Calculated properties

2H-MoTe2 (P63/mmc), Bi on Te's site, with the pure elements as reservoirs by DFT-HSE06 (remark: not checked against measurements) → formation energy ΔE<sub>f</sub> with the Fermi level at the center of the bandgap 1.23 eV, lowest-formation-energy charge state at midgap -1 e, formation energy at the VBM for charge state 0 1.67 eV, formation energy at the VBM for charge state -1 1.83 eV
4H-SiC (P63mc), Cl on C's site, in its lowest form at each charge by DFT-r2SCAN (remark: not checked against measurements) → lowest eigenvalue of the elastic dipole tensor in charge state +3, with the Fermi level at the VBM (positive for lattice expansion) 5.0 eV, intermediate principal value of the elastic dipole tensor (positive = expansive) for charge state +3, Fermi level at the VBM 19.9 eV, maximum eigenvalue of the elastic dipole tensor P<sub>ij</sub> for q = +3 and E<sub>F</sub> = E<sub>VBM</sub> (positive = expansive) 19.9 eV
gaseous AlMe(tBu), name: (tert-butyl)(methyl)aluminium by ωB97M-V without VV10//ωB97X-D3(BJ) → dipole moment 0.22 D
W(110) (clean surface), tetrakis(dimethylamido)hafnium adsorbed on a full inhibitor layer of pyrrole (bound by pyrrole → C4H4N* + ½ H2; 4.7 per nm²), less one molecule per cell,, 1.48 nm² periodic slab model by transition-state theory on optB88-vdW//r2SCAN+rVV10 (remark: not checked against measurements; with estimated vibrations) → Arrhenius E<sub>des</sub> for intact molecular desorption at 250 °C 1.21 eV, log10 of the molecular desorption rate constant in s⁻¹ at 150 °C 4.7, log10 of the molecular desorption rate constant in s⁻¹ at 250 °C 7.5, log10 of the molecular desorption rate constant in s⁻¹ at 350 °C 9.3
gaseous TiF2(NMe2), name: (dimethylamido)difluorotitanium by binary-encounter-Bethe (BEB) theory on Hartree-Fock orbitals with an ωB97M-V threshold (remark: not checked against measurements; Hartree-Fock's electronic state may differ from DFT's) → total ionisation cross section σ<sub>ion</sub> for 8 eV electrons 0.0175 Å², total ionisation cross section σ<sub>ion</sub> for 10 eV electrons 0.225 Å², total ionisation cross section σ<sub>ion</sub> for 12 eV electrons 0.538 Å², total ionisation cross section σ<sub>ion</sub> for 15 eV electrons 1.14 Å², total ionisation cross section σ<sub>ion</sub> for 20 eV electrons 3.19 Å², total ionisation cross section σ<sub>ion</sub> for 30 eV electrons 7.01 Å²
aqueous hydrolysis of the silicon model compound SiH<sub>2</sub>(OH)-Si(SiH<sub>3</sub>)<sub>3</sub> at the Si-Si bond, direct pathway with no adduct intermediate, in pure water, 3 extra water molecules treated explicitly by LC-ωPBE-D3(BJ)/SMD//B3LYP-D4 (remark: this method missed its lab check; the change with temperature is unreliable) → log10(k<sub>Eyring</sub>/s⁻¹) per bond at 80 °C in pure water -1.0, log10(k<sub>Eyring</sub>/s⁻¹) per bond at 160 °C in pure water 0.3
gas-phase dissociative ionization e⁻ + NiCl2(NMe3) → NiCl2⁺ + NMe3 + 2 e⁻ by PBE0-D3(BJ)//ωB97X-D3(BJ) (remark: not checked against measurements; a ground state's spin is unsure) → 0 K thermochemical threshold energy 12.62 eV
free pair of neutral zinc and antimony atoms, lowest electronic state obtained, classical binary collision, repulsive part of the potential only, energy in the centre-of-mass frame by scalar-relativistic ωB97M-V (remark: not checked against measurements) → σ<sub>MT</sub>(E = 100 eV) 4.44 Å², σ<sub>MT</sub>(E = 300 eV) 2.86 Å², σ<sub>MT</sub>(E = 1000 eV) 1.58 Å², σ<sub>MT</sub>(E = 3000 eV) 0.832 Å²